Calculated properties

According to DD-PBE0, Hg3Zn4Se7 (space group R3) has a calculated band gap of 0.9 eV.